First-principles data

Ca3NbO6 (R-3) by r2SCAN => Nb 4d electron count per atom (filled states) 2.5, EF-referenced center of mass of the occupied Nb 4d partial DOS -3.08 eV, O 2p electron count per atom (filled states) 5.1, EF-referenced center of mass of the occupied O 2p partial DOS -1.52 eV